Calculated properties

At the DFT-PBE level, B4 C2 Ho2 Mn9 (P6/mmm, hexagonal) shows a formation energy of -0.20 eV per atom.

According to DFT-PBE, As1 B1 In2 Sb2 (P3m1, trigonal) (remark: doubtful) has a Young's modulus (Hill average) of 38.01 GPa, a Poisson's ratio (Hill average) of 0.370, a Vickers hardness (empirical estimate) of 2.094 GPa, a longitudinal speed of sound in a polycrystal of 3.521 km/s, a transverse speed of sound in a polycrystal of 1.597 km/s and an elastic Debye temperature of 175.6 K.